r²SCAN+U shifted to the HSE06 gap predicts that Ba<sub>2</sub>V<sub>3</sub>O<sub>8</sub>(OH) (P2<sub>1</sub>/m) has a refractive index n (λ → ∞) of 1.96, a clamped-ion dielectric permittivity ε(∞) of 3.85, an index of refraction at 589 nm of 2.01, an optical birefringence (λ → ∞) of 0.081, a birefringence at 589 nm of 0.089 and an Abbe value of 30.
r²SCAN shifted to the HSE06 gap + spin-orbit coupling predicts that Rb<sub>6</sub>BiSb (P-6m2) has a refractive index n (λ → ∞) of 2.87, a clamped-ion dielectric permittivity ε(∞) of 8.26, an index of refraction at 589 nm of 2.53, an optical birefringence (λ → ∞) of 0.229, a birefringence at 589 nm of 0.343 and an optical absorption edge at 1 μm⁻¹ (direct transitions only) of 0.42 eV.
r²SCAN+rVV10 shifted to the HSE06 gap predicts that C13H15N5O2S (P-1) has a refractive index n (λ → ∞) of 1.80, a clamped-ion dielectric permittivity ε(∞) of 3.22, an index of refraction at 589 nm of 1.85, an optical birefringence (λ → ∞) of 0.455, a birefringence at 589 nm of 0.530 and an Abbe value of 18.
r²SCAN+rVV10 shifted to the HSE06 gap predicts that C<sub>11</sub>H<sub>14</sub>ClNO<sub>3</sub>S (P-1) has a refractive index n (λ → ∞) of 1.69, a clamped-ion dielectric permittivity ε(∞) of 2.87, an index of refraction at 589 nm of 1.72, an optical birefringence (λ → ∞) of 0.195, a birefringence at 589 nm of 0.221 and an Abbe value of 32.
r²SCAN shifted to the HSE06 gap predicts that Nb<sub>4</sub>Co<sub>5</sub>Sb<sub>5</sub> (I-4) has a refractive index n (λ → ∞) of 4.22, a clamped-ion dielectric permittivity ε(∞) of 17.8, an index of refraction at 589 nm of 5.99, an optical birefringence (λ → ∞) of 0.015, a birefringence at 589 nm of 0.094 and an optical absorption edge at 1 μm⁻¹ (direct transitions only) of 1.86 eV.
r²SCAN shifted to the HSE06 gap gives Ti(CO3)2 (P21/c) a refractive index n (λ → ∞) of 1.91, a clamped-ion dielectric permittivity ε(∞) of 3.64, an index of refraction at 589 nm of 1.98, an optical birefringence (λ → ∞) of 0.252, a birefringence at 589 nm of 0.271 and an Abbe value of 17.
r²SCAN shifted to the HSE06 gap predicts that Cs<sub>3</sub>AcSb<sub>2</sub>O<sub>8</sub> (P-3m1) has a refractive index n (λ → ∞) of 1.74, a clamped-ion dielectric permittivity ε(∞) of 3.03, an index of refraction at 589 nm of 1.77, an optical birefringence (λ → ∞) of 0.039, a birefringence at 589 nm of 0.043 and an Abbe value of 37.
r²SCAN shifted to the HSE06 gap gives Sn<sub>5</sub>O<sub>2</sub>(PO<sub>4</sub>)<sub>2</sub> (P-1) a refractive index n (λ → ∞) of 1.98, a clamped-ion dielectric permittivity ε(∞) of 3.92, an index of refraction at 589 nm of 2.06, an optical birefringence (λ → ∞) of 0.069, a birefringence at 589 nm of 0.090 and an Abbe value of 17.
r²SCAN+rVV10 shifted to the HSE06 gap gives SrInPuBr<sub>6</sub> (P-31c) a refractive index n (λ → ∞) of 1.83, a clamped-ion dielectric permittivity ε(∞) of 3.36, an index of refraction at 589 nm of 1.88, an optical birefringence (λ → ∞) of 0.032, a birefringence at 589 nm of 0.035 and an optical absorption edge at 1 μm⁻¹ (direct transitions only) of 2.88 eV.
r²SCAN shifted to the HSE06 gap gives K<sub>3</sub>Tl(SO<sub>4</sub>)<sub>2</sub> (P-3m1) a refractive index n (λ → ∞) of 1.62, a clamped-ion dielectric permittivity ε(∞) of 2.62, an index of refraction at 589 nm of 1.64, an optical birefringence (λ → ∞) of 0.023, a birefringence at 589 nm of 0.024 and an Abbe value of 46.
r²SCAN shifted to the HSE06 gap predicts that K<sub>5</sub>Li<sub>2</sub>EuF<sub>10</sub> (Pnma) has a refractive index n (λ → ∞) of 1.39, a clamped-ion dielectric permittivity ε(∞) of 1.94, an index of refraction at 589 nm of 1.40, an optical birefringence (λ → ∞) of 0.001, a birefringence at 589 nm of 0.001 and an Abbe value of 130.
r²SCAN+U shifted to the HSE06 gap gives Mn<sub>6</sub>O<sub>11</sub>F (P1) a refractive index n (λ → ∞) of 2.82, a clamped-ion dielectric permittivity ε(∞) of 7.97, an index of refraction at 589 nm of 3.33, an optical birefringence (λ → ∞) of 0.237, a birefringence at 589 nm of 0.673 and an optical absorption edge at 1 μm⁻¹ (direct transitions only) of 1.81 eV.
r²SCAN+rVV10 shifted to the HSE06 gap gives C12H15Cl3NO5P (P21) a refractive index n (λ → ∞) of 1.68, a clamped-ion dielectric permittivity ε(∞) of 2.81, an index of refraction at 589 nm of 1.70, an optical birefringence (λ → ∞) of 0.063, a birefringence at 589 nm of 0.069 and an Abbe value of 49.
r²SCAN+rVV10 shifted to the HSE06 gap predicts that CsK<sub>4</sub>CuSb<sub>2</sub> (R-3m) has a refractive index n (λ → ∞) of 2.52, a clamped-ion dielectric permittivity ε(∞) of 6.35, an index of refraction at 589 nm of 3.23, an optical birefringence (λ → ∞) of 0.417, a birefringence at 589 nm of 0.910 and an optical absorption edge at 1 μm⁻¹ (direct transitions only) of 2.11 eV.
r²SCAN shifted to the HSE06 gap gives LiYSiO<sub>4</sub> (Pnma) a refractive index n (λ → ∞) of 1.70, a clamped-ion dielectric permittivity ε(∞) of 2.89, an index of refraction at 589 nm of 1.72, an optical birefringence (λ → ∞) of 0.024, a birefringence at 589 nm of 0.026 and an Abbe value of 63.
r²SCAN+U shifted to the HSE06 gap predicts that Tl2FeF5 (P4/mmm) has a refractive index n (λ → ∞) of 1.71, a clamped-ion dielectric permittivity ε(∞) of 2.94, an index of refraction at 589 nm of 1.75, an optical birefringence (λ → ∞) of 0.009, a birefringence at 589 nm of 0.009 and an Abbe value of 30.
r²SCAN+rVV10 shifted to the HSE06 gap gives CaPmCuSe3 (P21/m) a refractive index n (λ → ∞) of 2.61, a clamped-ion dielectric permittivity ε(∞) of 6.83, an index of refraction at 589 nm of 2.87, an optical birefringence (λ → ∞) of 0.078, a birefringence at 589 nm of 0.120 and an optical absorption edge at 1 μm⁻¹ (direct transitions only) of 2.03 eV.
r²SCAN+U+rVV10 shifted to the HSE06 gap predicts that cobalt hydroxide (Co(OH)<sub>2</sub>) (C2/m) has a refractive index n (λ → ∞) of 1.75, a clamped-ion dielectric permittivity ε(∞) of 3.07, an index of refraction at 589 nm of 1.77, an optical birefringence (λ → ∞) of 0.023, a birefringence at 589 nm of 0.031 and an Abbe value of 46.
r²SCAN+rVV10 shifted to the HSE06 gap predicts that mascagnite (ammonium sulfate) has a refractive index n (λ → ∞) of 1.54, a clamped-ion dielectric permittivity ε(∞) of 2.37, an index of refraction at 589 nm of 1.55, an optical birefringence (λ → ∞) of 0.009, a birefringence at 589 nm of 0.010 and an Abbe value of 86. Experiment gives it a refractive index of 1.521 (at 589 nm).
r²SCAN+U shifted to the HSE06 gap gives Na<sub>2</sub>CeYO<sub>4</sub> (P2/m) a refractive index n (λ → ∞) of 1.84, a clamped-ion dielectric permittivity ε(∞) of 3.37, an index of refraction at 589 nm of 1.87, an optical birefringence (λ → ∞) of 0.113, a birefringence at 589 nm of 0.129 and an Abbe value of 26.
r²SCAN+rVV10 shifted to the HSE06 gap predicts that C<sub>5</sub>H<sub>7</sub>Cl<sub>3</sub>N<sub>2</sub>O (P2<sub>1</sub>/c) has a refractive index n (λ → ∞) of 1.77, a clamped-ion dielectric permittivity ε(∞) of 3.14, an index of refraction at 589 nm of 1.83, an optical birefringence (λ → ∞) of 0.353, a birefringence at 589 nm of 0.418 and an Abbe value of 17.
r²SCAN shifted to the HSE06 gap gives lanthanum hafnate pyrochlore a refractive index n (λ → ∞) of 2.00, a clamped-ion dielectric permittivity ε(∞) of 4.00, an index of refraction at 589 nm of 2.03, an Abbe value of 46, an optical absorption edge at 1 μm⁻¹ (direct transitions only) of 6.15 eV and a calculated absorption edge offset above E<sub>g</sub> of 0.17 eV.
r²SCAN shifted to the HSE06 gap gives Rb<sub>2</sub>PdO<sub>2</sub> (Immm) a refractive index n (λ → ∞) of 2.01, a clamped-ion dielectric permittivity ε(∞) of 4.04, an index of refraction at 589 nm of 2.07, an optical birefringence (λ → ∞) of 0.276, a birefringence at 589 nm of 0.324 and an Abbe value of 22.
r²SCAN+U shifted to the HSE06 gap gives TlNiGaO<sub>4</sub> (Imma) a refractive index n (λ → ∞) of 2.14, a clamped-ion dielectric permittivity ε(∞) of 4.56, an index of refraction at 589 nm of 2.24, an optical birefringence (λ → ∞) of 0.026, a birefringence at 589 nm of 0.025 and an optical absorption edge at 1 μm⁻¹ (direct transitions only) of 2.80 eV.